At the HSE06 level, TlLuTe$_{2}$ in R$\bar{3}$m shows an ion-clamped dielectric constant of 8.71, a real part of the refractive index of 2.95, a birefringence of 0.136, a below-gap reflectance of 0.244 and an electronic polarisability of 22.7 Å³ per formula unit. At the r2SCAN level, CaLaAlO$_{4}$ in I4mm (at 600 K) shows a phonon thermal conductivity of 3.7 W/(m·K), an isotopically pure lattice thermal conductivity of 3.7 W/(m·K), a polycrystalline lattice thermal conductivity (100 nm grain size) of 3.2 W/(m·K), a lattice thermal diffusivity (D$_{lat}$) of 1.2 mm²/s, an isochoric volumetric heat capacity of 3.19 MJ/(m³ K) and an anharmonic linewidth/frequency (heat-capacity-weighted, %) of 7.3. According to r2SCAN, PbZnF6 in R-3 has a vibrational free energy at 50 K of 46 meV/atom, a vibrational free energy at 100 K of 43 meV/atom, a vibrational free energy at 200 K of 28 meV/atom, a vibrational free energy at 298 K of 4 meV/atom, a vibrational free energy at 600 K of -110 meV/atom and a vibrational free energy at 1000 K of -319 meV/atom. At the r2SCAN+rVV10 level, BaLa$_{2}$S$_{4}$ in I$\bar{4}$2d shows a mean phonon frequency ⟨ω⟩ for Ba atoms of 106 cm⁻¹, a mean phonon frequency ⟨ω⟩ for La atoms of 106 cm⁻¹ and a mean phonon frequency ⟨ω⟩ for S atoms of 208 cm⁻¹.